Relaxed structures from a DFT study of these cases:
- an N dangling bond (backed by two Si) with added F near the interface of Si3N4 on the polar faces of GaN
- an N dangling bond (backed by two Si) near the interface of Si3N4 on the polar faces of GaN

They can include metastable forms and reference structures, such as a clean host or a free molecule. Learned potentials proposed many of the starting structures, and made any amorphous part.

A periodic cell (FGa75H20N146Si50, charge +2), relaxed in r2SCAN:
292
Lattice="11.4786 0 0 -0.4415 11.4701 0 -0.2932 -0.2245 23.9293" pbc="T T T"
H 7.238 10.286 0.02
N 10.162 1.232 0.439
N 0.034 6.631 0.546
N 9.185 4.405 0.689
N 6.992 1.965 0.797
N 3.84 2.715 0.841
N 0.761 3.567 0.84
N 6.131 4.981 0.769
N 2.17 8.856 0.821
N 10.539 9.634 0.773
N 4.301 11.091 0.782
N 1.685 0.442 0.887
N 3.053 5.774 0.909
N 8.302 7.352 0.925
N 5.265 8.077 0.887
N 7.417 10.4 1.006
Ga 8.738 2.499 1.257
Ga 9.23 10.968 1.315
Ga 0.381 1.693 1.372
Ga 5.695 3.174 1.417
Ga 10.947 4.876 1.428
Ga 4.772 6.267 1.422
Ga 1.767 7.042 1.379
Ga 10.128 7.84 1.351
Ga 0.835 10.165 1.382
Ga 6.535 0.268 1.451
Ga 3.396 0.905 1.467
Ga 2.574 4.062 1.478
Ga 7.849 5.56 1.469
Ga 3.92 9.336 1.492
Ga 7 8.612 1.562
N 0.356 1.736 3.336
N 8.795 2.5 3.265
N 10.967 4.827 3.341
N 1.693 7.082 3.35
N 10.106 7.84 3.307
N 0.817 10.12 3.348
N 9.22 10.932 3.289
N 6.534 0.192 3.396
N 3.472 0.943 3.406
N 5.654 3.255 3.369
N 2.569 4.001 3.409
N 7.873 5.544 3.382
N 4.809 6.309 3.381
N 3.91 9.358 3.406
N 7.001 8.605 3.461
Ga 1.681 0.444 3.994
Ga 10.086 1.228 3.991
Ga 7.012 1.989 3.965
Ga 3.903 2.731 4.033
Ga 0.799 3.506 4.005
Ga 9.209 4.262 3.987
Ga 6.103 5.024 4.025
Ga 3.023 5.802 3.999
Ga -0.056 6.595 4.022
Ga 8.351 7.33 4.021
Ga 2.126 8.858 4.02
Ga 10.527 9.64 3.971
Ga 7.456 10.419 4.005
Ga 5.23 8.079 4.06
Ga 4.348 11.148 4.055
N 10.091 1.214 5.948
N 7.004 1.978 5.928
N 9.216 4.267 5.933
N 10.53 9.634 5.925
N 1.689 0.445 5.956
N 3.9 2.736 5.977
N 0.809 3.499 5.953
N 6.113 5.024 5.962
N 3.02 5.792 5.954
N -0.065 6.57 5.964
N 8.344 7.335 5.957
N 5.225 8.082 5.99
N 2.13 8.861 5.962
N 7.453 10.403 5.952
N 4.345 11.147 5.992
Ga 6.562 0.198 6.597
Ga 3.451 0.954 6.612
Ga 0.378 1.719 6.619
Ga 8.761 2.485 6.58
Ga 5.673 3.235 6.594
Ga 2.572 4.011 6.61
Ga 10.98 4.776 6.598
Ga 7.885 5.544 6.565
Ga 4.782 6.289 6.606
Ga 1.711 7.074 6.6
Ga 10.104 7.866 6.601
Ga 7.004 8.615 6.576
Ga 3.894 9.359 6.61
Ga 0.808 10.135 6.612
Ga 9.215 10.898 6.6
N 8.753 2.489 8.527
N 5.665 3.226 8.545
N 7.879 5.554 8.502
N 1.717 7.069 8.541
N 6.995 8.613 8.519
N 3.891 9.342 8.549
N 6.552 0.181 8.556
N 3.459 0.956 8.561
N 0.388 1.705 8.586
N 2.569 3.999 8.57
N 10.997 4.768 8.552
N 4.783 6.273 8.553
N 10.112 7.886 8.55
N 0.819 10.126 8.576
N 9.215 10.891 8.556
Ga 9.204 4.287 9.126
Ga -0.054 6.58 9.143
Ga 8.335 7.343 9.117
Ga 5.234 8.069 9.137
Ga 1.721 0.421 9.245
Ga 10.076 1.213 9.169
Ga 6.993 1.965 9.181
Ga 3.897 2.735 9.213
Ga 6.129 5.006 9.154
Ga 3.009 5.78 9.204
Ga 2.133 8.842 9.218
Ga 7.448 10.383 9.182
Ga 4.325 11.126 9.167
Ga 0.826 3.478 9.257
Ga 10.548 9.666 9.271
N 8.346 7.367 11.035
N 10.033 1.232 11.097
N 9.196 4.329 11.053
N 6.143 4.974 11.111
N -0.059 6.602 11.068
N 5.245 8.028 11.078
N 4.292 11.074 11.105
N 1.764 0.39 11.203
N 6.989 1.948 11.153
N 3.898 2.741 11.178
N 2.999 5.769 11.162
N 2.145 8.809 11.18
N 7.437 10.378 11.153
N 0.813 3.45 11.279
N 10.559 9.727 11.303
Ga 6.487 0.138 11.703
Ga 8.769 2.553 11.687
Ga 10.961 4.828 11.658
Ga 7.874 5.615 11.704
Ga 4.796 6.235 11.697
Ga 10.095 7.885 11.72
Ga 7 8.578 11.695
Ga 3.931 9.267 11.734
Ga 3.503 0.938 11.844
Ga 0.338 1.578 11.832
Ga 5.672 3.206 11.758
Ga 1.673 7.033 11.812
Ga 2.591 4.01 11.917
Ga 9.139 10.992 11.858
Ga 0.926 10.1 11.987
H 0.113 0.809 13.202
H 3.771 1.105 13.435
N 6.11 -0.018 13.542
N 8.914 2.95 13.548
N 10.78 5.204 13.601
N 8.08 5.782 13.629
N 5.02 6.094 13.606
N 9.995 7.821 13.627
N 6.981 8.286 13.596
N 4.056 8.669 13.745
N 2.969 4.275 13.829
N 1.407 7.108 13.751
N 9.024 -0.014 13.93
N 5.585 3.125 13.878
H -0.003 4.579 13.994
N 1.558 9.796 13.958
F 0.388 2.717 14.065
H 6.566 3.361 14.074
Si 9.133 4.564 14.084
Si 8.398 7.426 14.149
H 4.263 9.612 14.113
Si 5.496 7.616 14.196
Si -0.227 6.84 14.27
Si 4.601 4.64 14.369
Si 2.387 8.332 14.482
H 9.335 10.966 14.466
Si 5.614 1.315 14.56
Si 6.966 11.153 14.612
Si 8.834 1.699 14.694
Si 0.886 10.605 15.236
N 7.258 1.355 15.278
N 0.562 3.482 15.292
Si 2.216 3.947 15.321
N 1.536 0.811 15.512
N 10.667 10.666 15.675
N 9.152 4.343 15.764
N 4.663 0.47 15.901
N 10.089 1.856 15.907
N 3.369 2.758 15.879
N 5.694 7.641 15.911
N 8.471 7.856 15.86
N 6.588 10.165 15.93
N -0.385 6.793 16.023
N 4.727 4.833 16.103
Si 10.532 3.474 16.233
N 2.809 8.036 16.179
Si -0.097 0.828 16.265
Si 3.034 1.17 16.273
H 8.992 5.157 16.343
N 1.97 5.272 16.445
Si 7.04 8.581 16.446
Si 9.807 7.594 16.905
Si 4.382 7.931 16.909
N 1.285 10.03 16.885
Si 5.282 10.87 16.915
Si 4.573 3.347 17.001
H 6.443 2.047 17.067
Si 3.476 5.403 17.236
Si 0.494 5.769 17.167
Si -0.365 10.215 17.292
N 4.242 9.588 17.52
N 11.062 4.228 17.639
Si 2.504 9.174 17.602
N 5.714 2.346 17.723
N 2.602 1.355 17.925
H 6.82 6.04 17.85
N 10.308 8.927 17.941
N -0.135 0.337 18
N 9.406 6.449 18.108
N 4.088 6.707 18.121
N 6.859 0.116 18.175
N 3.523 3.997 18.211
N 7.088 8.764 18.159
H 1.971 0.649 18.282
N 0.609 6.755 18.602
H 8.725 2.154 18.711
Si 7.936 5.995 18.807
Si 2.683 2.725 18.947
Si 7.38 10.359 18.883
N 9.648 2.214 19.131
Si 10.065 3.891 19.086
Si 5.924 1.265 19.163
N 2.116 8.853 19.336
Si 10.37 0.692 19.418
N 8.368 4.434 19.359
Si 10.575 6.522 19.39
N 8.987 10.679 19.501
Si 10.116 9.309 19.642
Si 6.513 8.132 19.729
Si 4.293 6.287 19.846
Si 1.616 7.274 19.948
N 4.988 -0.07 19.958
N 1.313 3.032 19.975
N 3.83 2.293 20.12
N 10.95 4.987 20.095
N 5.438 4.904 20.174
N 2.578 5.865 20.279
N 7.512 6.869 20.261
N 9.901 7.784 20.331
N 4.907 7.929 20.289
N 6.653 9.76 20.324
N 6.409 2.477 20.369
N 2.149 0.322 20.502
Si 7.125 4.041 20.452
Si 1.148 4.659 20.627
N -0.021 9.89 20.6
Si 1.725 10.067 20.582
Si 3.783 0.734 20.799
Si 4.903 3.369 20.762
Si 4.791 9.737 20.813
N 10.994 0.935 21.137
Si 1.133 1.593 21.058
H -0.384 10.698 21.124
Si 8.699 7.379 21.492
H 0.173 8.24 21.531
N 0.701 7.367 21.559
N 3.141 9.88 21.677
Si 7.267 10.105 21.925
N 8.364 0.296 22.143
N 7.366 4.304 22.185
N 0.791 4.83 22.336
N 8.212 8.756 22.333
N 4.515 3.639 22.418
N 9.553 6.026 22.366
N 5.536 10.15 22.409
H 7.564 0.835 22.497
N 4.082 0.938 22.475
Si 9.806 1.261 22.503
N 1.675 2.289 22.549
N 10.127 3.039 22.518
H 5.492 6.12 22.569
Si -0.159 6.237 22.661
Si 8.972 4.397 22.848
Si 0.379 3.349 23.049
Si 5.789 4.724 22.953
Si 4.057 10.827 22.965
Si 3.434 2.403 23.052
H 1.936 8.623 23.729
H 10.165 9.389 23.682
H 7.949 7.277 23.845
H 5.014 7.906 23.797

A periodic cell (FGa75H20N146Si50, net moment 2 μB), relaxed in r2SCAN:
292
Lattice="11.4786 0 0 -0.4415 11.4701 0 -0.2932 -0.2245 23.9293" pbc="T T T"
H 7.186 10.329 0.018
N 10.149 1.244 0.444
N 0.023 6.637 0.549
N 9.175 4.414 0.691
N 1.673 0.445 0.83
N 6.979 1.981 0.785
N 3.827 2.726 0.846
N 0.752 3.574 0.84
N 6.123 4.996 0.771
N 2.154 8.87 0.818
N 10.524 9.646 0.767
N 4.295 11.105 0.791
N 3.047 5.79 0.851
N 8.288 7.367 0.917
N 5.248 8.091 0.879
N 7.398 10.419 1.002
Ga 8.722 2.513 1.246
Ga 10.118 7.852 1.335
Ga 9.214 10.982 1.298
Ga 6.517 0.294 1.448
Ga 3.357 0.913 1.45
Ga 0.39 1.689 1.355
Ga 5.68 3.186 1.405
Ga 10.94 4.885 1.417
Ga 4.739 6.276 1.407
Ga 1.775 7.043 1.357
Ga 0.826 10.194 1.368
Ga 2.572 4.102 1.457
Ga 7.835 5.574 1.458
Ga 6.981 8.628 1.542
Ga 3.902 9.349 1.482
N 0.334 1.761 3.325
N 8.771 2.527 3.257
N 10.946 4.85 3.331
N 1.675 7.106 3.337
N 10.083 7.862 3.294
N 0.793 10.139 3.342
N 9.195 10.954 3.276
N 6.512 0.22 3.392
N 3.452 0.966 3.396
N 5.635 3.28 3.361
N 2.551 4.024 3.396
N 7.854 5.567 3.374
N 4.795 6.335 3.374
N 6.978 8.629 3.444
N 3.889 9.379 3.398
Ga 10.505 9.664 3.95
Ga 1.658 0.467 3.967
Ga 10.064 1.257 3.964
Ga 6.989 2.017 3.953
Ga 3.881 2.756 4.012
Ga 0.784 3.532 3.981
Ga 9.189 4.287 3.972
Ga 6.08 5.049 4.013
Ga 3.005 5.826 3.974
Ga -0.071 6.621 3.997
Ga 8.326 7.353 4
Ga 5.208 8.1 4.047
Ga 2.101 8.878 4.003
Ga 7.429 10.443 3.985
Ga 4.323 11.173 4.037
N 1.657 0.484 5.936
N 10.053 1.253 5.92
N 6.974 2.011 5.919
N 0.784 3.545 5.931
N 9.186 4.301 5.92
N 2.998 5.83 5.936
N -0.09 6.605 5.938
N 8.307 7.364 5.938
N 2.105 8.894 5.948
N 10.491 9.667 5.907
N 7.413 10.432 5.932
N 3.876 2.772 5.957
N 6.085 5.055 5.954
N 5.199 8.114 5.979
N 4.316 11.178 5.974
Ga 6.528 0.231 6.582
Ga 3.427 0.992 6.58
Ga 0.338 1.767 6.572
Ga 8.728 2.521 6.567
Ga 5.643 3.268 6.584
Ga 2.552 4.05 6.584
Ga 10.95 4.817 6.573
Ga 7.853 5.575 6.555
Ga 4.756 6.322 6.596
Ga 1.684 7.106 6.577
Ga 10.069 7.889 6.565
Ga 6.974 8.646 6.564
Ga 3.869 9.393 6.593
Ga 0.776 10.169 6.576
Ga 9.172 10.94 6.56
N 6.507 0.222 8.543
N 3.43 1 8.525
N 0.329 1.784 8.532
N 8.713 2.534 8.517
N 5.632 3.264 8.534
N 2.551 4.053 8.543
N 10.956 4.829 8.524
N 7.844 5.588 8.491
N 4.757 6.313 8.545
N 1.686 7.111 8.518
N 10.066 7.905 8.504
N 6.963 8.649 8.509
N 3.865 9.383 8.531
N 0.769 10.171 8.539
N 9.149 10.951 8.507
Ga 1.666 0.501 9.144
Ga 10.035 1.257 9.141
Ga 9.174 4.331 9.119
Ga -0.084 6.633 9.129
Ga 8.297 7.373 9.112
Ga 5.202 8.107 9.138
Ga 6.955 2.004 9.176
Ga 3.864 2.776 9.203
Ga 0.801 3.562 9.201
Ga 6.097 5.04 9.156
Ga 2.983 5.832 9.204
Ga 2.102 8.887 9.181
Ga 10.463 9.694 9.167
Ga 7.396 10.424 9.171
Ga 4.281 11.168 9.16
N 9.178 4.369 11.046
N 8.307 7.388 11.029
N 1.655 0.543 11.073
N 10.01 1.276 11.086
N 6.959 1.981 11.146
N 6.115 4.999 11.11
N -0.079 6.672 11.056
N 5.213 8.069 11.08
N 2.095 8.888 11.141
N 10.393 9.746 11.136
N 7.365 10.421 11.142
N 4.23 11.119 11.1
N 3.862 2.779 11.16
N 0.805 3.592 11.203
N 2.976 5.843 11.158
Ga 6.421 0.182 11.717
Ga 0.311 1.777 11.669
Ga 8.737 2.595 11.687
Ga 10.938 4.907 11.655
Ga 7.847 5.639 11.723
Ga 4.775 6.269 11.717
Ga 10.059 7.923 11.706
Ga 6.972 8.607 11.703
Ga 3.885 9.302 11.731
Ga 0.713 10.236 11.715
Ga 3.401 0.976 11.825
Ga 5.631 3.227 11.765
Ga 1.651 7.12 11.823
Ga 9.071 11.032 11.812
Ga 2.583 4.08 11.922
H 3.51 1.035 13.392
F 0.118 1.572 13.443
N 8.918 2.959 13.542
H 1.659 10.022 13.457
N 6.103 0.023 13.564
N 10.822 5.185 13.606
N 8.11 5.787 13.637
N 5.045 6.068 13.61
N 10.028 7.824 13.614
N 7.01 8.28 13.598
N 2.955 4.263 13.806
N 1.425 7.172 13.767
N 4.11 8.592 13.777
N 9.041 -0.021 13.906
N 5.585 3.111 13.884
H -0.001 4.493 14.005
H 6.565 3.373 14.056
Si 9.161 4.567 14.09
Si 8.435 7.428 14.15
Si 5.546 7.569 14.214
H 4.284 9.535 14.155
Si -0.196 6.841 14.28
Si 4.567 4.628 14.371
N 1.95 9.792 14.425
H 9.359 10.952 14.414
Si 5.677 1.344 14.636
Si 2.513 8.194 14.629
Si 6.98 11.158 14.614
Si 8.884 1.7 14.683
N 7.318 1.357 15.296
N 0.568 3.444 15.334
Si 2.204 3.849 15.271
Si 0.994 10.596 15.475
N 1.586 0.804 15.59
N 10.751 10.63 15.742
N 9.192 4.323 15.76
N 4.716 0.473 15.945
N 10.111 1.828 15.914
N 3.425 2.734 15.863
N 5.737 7.624 15.932
N 8.506 7.873 15.86
N 6.613 10.164 15.934
N -0.369 6.793 16.034
N 4.719 4.845 16.102
Si 10.584 3.45 16.224
Si -0.059 0.825 16.281
Si 3.089 1.181 16.326
N 2.852 7.916 16.307
H 9.027 5.12 16.361
N 1.955 5.233 16.407
Si 7.072 8.584 16.454
Si 9.828 7.596 16.919
Si 5.306 10.853 16.939
Si 4.573 3.358 17.01
Si 4.45 7.887 16.977
H 6.465 2.08 17.101
N 1.322 10.024 17.091
Si 3.455 5.398 17.223
Si 0.501 5.735 17.173
Si -0.355 10.223 17.391
N 4.285 9.554 17.551
N 11.039 4.221 17.659
Si 2.559 9.117 17.699
N 5.735 2.381 17.751
H 6.826 6.041 17.853
N -0.144 0.356 18.034
N 2.658 1.348 17.97
N 10.303 8.921 17.98
N 9.409 6.447 18.108
N 6.876 0.116 18.193
N 3.512 4.001 18.216
N 4.137 6.654 18.163
N 7.103 8.763 18.17
H 2.113 0.597 18.366
N 0.627 6.735 18.616
H 8.718 2.145 18.715
Si 7.94 5.995 18.811
Si 7.391 10.355 18.903
Si 2.691 2.733 18.96
Si 10.052 3.886 19.096
Si 5.936 1.269 19.174
N 9.626 2.208 19.167
Si 10.363 0.694 19.446
N 8.357 4.431 19.362
Si 10.581 6.51 19.392
N 2.162 8.805 19.416
N 8.993 10.67 19.535
Si 6.515 8.123 19.744
Si 10.118 9.289 19.684
Si 4.303 6.255 19.876
N 4.99 -0.068 19.97
N 1.303 3.018 19.974
Si 1.624 7.24 19.99
N 10.935 4.977 20.107
N 3.816 2.305 20.158
N 5.448 4.887 20.207
N 2.583 5.834 20.309
N 7.511 6.859 20.266
N 9.917 7.761 20.349
N 4.914 7.916 20.316
N 6.651 9.752 20.336
N 6.416 2.464 20.398
N 2.156 0.305 20.53
Si 7.119 4.038 20.459
Si 1.135 4.639 20.634
N -0.01 9.882 20.621
Si 1.738 10.049 20.623
Si 3.787 0.739 20.813
Si 4.912 3.354 20.791
Si 4.795 9.731 20.833
Si 1.14 1.588 21.066
H -0.364 10.71 21.12
N 10.999 0.931 21.156
Si 8.703 7.367 21.49
H 0.184 8.226 21.549
N 0.719 7.359 21.595
N 3.155 9.875 21.714
Si 7.275 10.098 21.933
N 8.369 0.289 22.15
N 7.364 4.305 22.194
N 0.777 4.824 22.34
N 8.219 8.748 22.333
N 4.52 3.641 22.438
N 9.548 6.022 22.377
N 5.546 10.156 22.426
H 7.565 0.829 22.495
N 4.088 0.946 22.488
Si 9.805 1.263 22.509
N 1.677 2.301 22.547
N 10.118 3.036 22.525
H 5.497 6.131 22.572
Si -0.162 6.231 22.664
Si 8.968 4.397 22.849
Si 5.787 4.734 22.954
Si 4.062 10.837 22.977
Si 3.427 2.41 23.056
Si 0.378 3.348 23.05
H 1.923 8.64 23.725
H 10.153 9.402 23.675
H 7.939 7.294 23.836
H 4.988 7.918 23.789

A periodic cell (FGa75H20N146Si50, charge -2), relaxed in r2SCAN:
292
Lattice="11.4786 0 0 -0.4415 11.4701 0 -0.2932 -0.2245 23.9293" pbc="T T T"
H 7.241 10.304 0.015
N 10.166 1.244 0.44
N 0.036 6.637 0.547
N 9.187 4.415 0.687
N 1.692 0.438 0.835
N 6.997 1.973 0.793
N 3.841 2.722 0.842
N 0.768 3.576 0.837
N 6.136 4.988 0.771
N 2.174 8.862 0.82
N 10.543 9.641 0.772
N 4.306 11.099 0.781
N 3.065 5.781 0.861
N 8.305 7.361 0.922
N 5.266 8.084 0.886
N 7.42 10.411 1.003
Ga 8.743 2.506 1.246
Ga 0.408 1.687 1.35
Ga 10.137 7.844 1.34
Ga 9.236 10.981 1.304
Ga 6.532 0.28 1.442
Ga 5.695 3.178 1.407
Ga 10.954 4.882 1.416
Ga 4.758 6.267 1.416
Ga 1.79 7.034 1.356
Ga 0.847 10.187 1.374
Ga 3.378 0.908 1.45
Ga 2.588 4.093 1.465
Ga 7.849 5.566 1.46
Ga 7 8.621 1.549
Ga 3.922 9.346 1.486
N 0.362 1.742 3.325
N 8.799 2.504 3.261
N 10.971 4.829 3.332
N 1.701 7.089 3.338
N 10.108 7.843 3.299
N 0.822 10.121 3.346
N 9.224 10.938 3.282
N 6.536 0.198 3.392
N 3.481 0.947 3.399
N 5.659 3.259 3.366
N 2.577 4.004 3.405
N 7.877 5.547 3.376
N 4.82 6.319 3.383
N 7.003 8.613 3.45
N 3.917 9.365 3.403
Ga 1.688 0.45 3.98
Ga 10.097 1.237 3.982
Ga 7.016 1.994 3.964
Ga 3.906 2.732 4.031
Ga 0.809 3.507 3.996
Ga 9.214 4.266 3.979
Ga 6.104 5.028 4.024
Ga 3.03 5.808 3.987
Ga -0.043 6.598 4.004
Ga 8.349 7.334 4.009
Ga 2.13 8.859 4.013
Ga 10.536 9.645 3.963
Ga 7.458 10.427 3.999
Ga 5.234 8.085 4.063
Ga 4.35 11.156 4.06
N 1.697 0.453 5.943
N 10.099 1.219 5.936
N 7.01 1.977 5.928
N 0.818 3.502 5.944
N 9.217 4.266 5.922
N 3.029 5.802 5.945
N -0.051 6.566 5.938
N 8.334 7.333 5.939
N 10.533 9.633 5.912
N 7.455 10.406 5.941
N 3.908 2.735 5.974
N 6.115 5.023 5.96
N 5.233 8.092 5.992
N 2.143 8.864 5.952
N 4.351 11.152 5.998
Ga 6.57 0.196 6.619
Ga 3.454 0.957 6.63
Ga 0.386 1.722 6.621
Ga 8.767 2.483 6.588
Ga 5.678 3.234 6.605
Ga 2.585 4.019 6.604
Ga 10.983 4.778 6.586
Ga 7.886 5.541 6.568
Ga 4.79 6.296 6.613
Ga 1.717 7.081 6.601
Ga 10.104 7.85 6.567
Ga 7.01 8.624 6.591
Ga 3.897 9.365 6.629
Ga 0.821 10.142 6.599
Ga 9.217 10.903 6.592
N 8.761 2.48 8.526
N 5.671 3.222 8.547
N 10.993 4.768 8.524
N 7.88 5.54 8.496
N 1.721 7.083 8.535
N 10.103 7.838 8.484
N 7.007 8.626 8.528
N 0.834 10.135 8.54
N 9.224 10.891 8.526
N 6.567 0.175 8.572
N 3.457 0.954 8.576
N 0.397 1.717 8.581
N 2.591 4.016 8.55
N 4.797 6.285 8.551
N 3.893 9.349 8.56
Ga 9.211 4.278 9.144
Ga -0.051 6.574 9.14
Ga 8.336 7.332 9.119
Ga 10.086 1.2 9.188
Ga 7.002 1.965 9.21
Ga 3.899 2.74 9.236
Ga 0.844 3.512 9.232
Ga 6.13 5.004 9.174
Ga 3.019 5.798 9.218
Ga 5.242 8.082 9.164
Ga 10.552 9.614 9.19
Ga 7.485 10.392 9.245
Ga 4.335 11.131 9.203
Ga 1.71 0.416 9.275
Ga 2.124 8.861 9.258
N -0.047 6.578 11.049
N 8.327 7.34 11.025
N 10.073 1.23 11.106
N 9.202 4.31 11.059
N 6.136 4.972 11.116
N 5.251 8.056 11.091
N 10.563 9.586 11.086
N 4.309 11.089 11.132
N 1.716 0.422 11.241
N 6.998 1.951 11.163
N 3.893 2.749 11.18
N 0.854 3.536 11.207
N 3.013 5.806 11.154
N 2.113 8.861 11.207
N 7.521 10.404 11.212
Ga 0.365 1.723 11.728
Ga 8.788 2.527 11.739
Ga 10.967 4.831 11.69
Ga 7.872 5.598 11.731
Ga 4.804 6.255 11.724
Ga 10.094 7.845 11.688
Ga 7.023 8.601 11.713
Ga 6.529 0.137 11.758
Ga 5.666 3.201 11.792
Ga 1.669 7.064 11.825
Ga 3.907 9.283 11.77
Ga 3.484 0.943 11.874
Ga 2.605 4.054 11.959
Ga 9.372 10.953 11.964
Ga 0.766 10.14 12.078
H 10.771 10.921 13.001
H 3.692 1.104 13.446
F 0.032 1.719 13.466
N 6.091 0.044 13.582
N 8.838 2.969 13.578
N 10.788 5.156 13.596
N 8.072 5.788 13.639
N 5.014 6.104 13.617
N 10.011 7.801 13.601
N 6.987 8.284 13.599
N 1.406 7.114 13.748
N 2.939 4.293 13.825
N 4.063 8.676 13.756
N 5.561 3.148 13.865
N 8.96 0.065 14.044
N 1.589 9.802 13.996
H 6.539 3.39 14.077
H -0.059 4.425 14.088
Si 9.133 4.575 14.1
Si 8.412 7.428 14.141
H 4.257 9.615 14.138
Si 5.502 7.613 14.202
Si -0.218 6.793 14.258
Si 4.539 4.654 14.378
Si 2.378 8.332 14.498
H 9.286 11.033 14.533
Si 5.587 1.368 14.612
Si 6.934 11.233 14.68
Si 8.808 1.751 14.775
N 0.503 3.556 15.237
Si 0.89 10.62 15.249
Si 2.096 3.917 15.281
N 7.201 1.427 15.357
N 1.542 0.819 15.517
N 10.668 10.695 15.684
N 9.182 4.352 15.768
N 4.639 0.471 15.929
N 3.365 2.765 15.863
N 5.698 7.663 15.918
N 8.482 7.89 15.851
N 10.037 1.876 15.998
N -0.385 6.788 16.016
N 6.563 10.188 15.951
N 4.747 4.841 16.108
Si -0.095 0.884 16.219
Si 10.63 3.501 16.177
N 2.818 8.066 16.189
Si 3.014 1.203 16.291
H 9.014 5.149 16.364
N 2.008 5.312 16.439
Si 7.044 8.606 16.439
Si 9.824 7.607 16.89
Si 4.384 7.949 16.92
N 1.278 10.05 16.91
Si 5.253 10.879 16.934
Si 4.542 3.349 16.987
H 6.411 2.057 17.062
Si 0.508 5.723 17.14
Si 3.487 5.409 17.221
Si -0.373 10.261 17.295
Si 2.501 9.187 17.597
N 4.246 9.592 17.565
N 5.699 2.368 17.736
N 11.025 4.237 17.666
N 2.595 1.371 17.95
H 6.802 6.067 17.856
N 10.312 8.952 17.934
N -0.138 0.369 18.005
N 9.387 6.48 18.097
N 4.11 6.713 18.123
N 6.862 0.131 18.188
N 3.527 4.018 18.227
N 7.094 8.78 18.161
H 1.975 0.662 18.315
H 8.817 2.153 18.54
N 0.603 6.753 18.593
Si 7.928 6.019 18.8
Si 2.673 2.755 18.942
Si 7.385 10.375 18.882
Si 10.053 3.906 19.079
Si 5.936 1.291 19.153
N 9.613 2.223 19.174
N 2.111 8.862 19.346
Si 10.367 0.712 19.407
N 8.348 4.457 19.354
Si 10.567 6.527 19.366
N 8.989 10.689 19.512
Si 10.125 9.315 19.634
Si 6.506 8.146 19.722
Si 4.282 6.302 19.837
Si 1.601 7.282 19.932
N 4.987 -0.038 19.967
N 1.291 3.05 19.972
N 10.914 5.005 20.114
N 3.784 2.332 20.163
N 5.431 4.927 20.201
N 2.569 5.883 20.283
N 7.5 6.885 20.262
N 9.91 7.792 20.323
N 4.903 7.948 20.296
N 6.648 9.774 20.323
N 6.39 2.496 20.381
Si 7.11 4.06 20.443
N 2.147 0.331 20.526
Si 1.118 4.676 20.612
N -0.022 9.904 20.609
Si 1.721 10.076 20.586
Si 3.778 0.763 20.802
Si 4.89 3.389 20.764
Si 4.788 9.757 20.805
N 10.994 0.957 21.141
Si 1.134 1.617 21.052
H -0.382 10.722 21.115
Si 8.702 7.399 21.469
H 0.167 8.25 21.534
N 0.71 7.388 21.581
N 3.145 9.889 21.686
Si 7.269 10.115 21.916
N 8.367 0.306 22.152
N 7.367 4.316 22.186
N 0.783 4.847 22.332
N 8.215 8.77 22.332
N 4.521 3.653 22.43
N 9.545 6.05 22.378
N 5.54 10.166 22.412
H 7.568 0.845 22.506
N 4.083 0.952 22.484
Si 9.811 1.278 22.487
N 1.679 2.314 22.544
N 10.126 3.054 22.526
H 5.503 6.139 22.586
Si -0.161 6.253 22.645
Si 8.973 4.416 22.838
Si 5.792 4.736 22.948
Si 3.431 2.419 23.047
Si 0.388 3.368 23.043
Si 4.055 10.839 22.957
H 1.94 8.634 23.727
H 10.172 9.398 23.68
H 7.959 7.283 23.839
H 5.009 7.91 23.795
